Computed values

Q: What does r²SCAN+rVV10, harmonic give for Sn2Cd2SbAs3 (space group C2)?
A: The ω_min at cell-doubling q-points (r2SCAN, negative if imaginary) is 34 1/cm, the largest vibrational wavenumber at the Brillouin-zone centre (r2SCAN, LO shift omitted) is 226 1/cm, the r2SCAN frequency of the lowest optical mode at Γ (negative values denote imaginary frequencies) is 38 1/cm, the average phonon frequency (r2SCAN) is 134 1/cm, the r2SCAN ZPE is 25.0 meV/atom and the high-to-low edge ratio of the lowest-lying vibrational band gap at the r2SCAN level (1 if no gap opens) is 1.

Task: estimate the r²SCAN+rVV10, harmonic result for ZnLa3Si2 (space group Pnma).
Answer: ω_min at cell-doubling q-points (r2SCAN, negative if imaginary) 27 1/cm, largest vibrational wavenumber at the Brillouin-zone centre (r2SCAN, LO shift omitted) 275 1/cm, r2SCAN frequency of the lowest optical mode at Γ (negative values denote imaginary frequencies) 39 1/cm, average phonon frequency (r2SCAN) 143 1/cm, r2SCAN ZPE 26.6 meV/atom and high-to-low edge ratio of the lowest-lying vibrational band gap at the r2SCAN level (1 if no gap opens) 1.13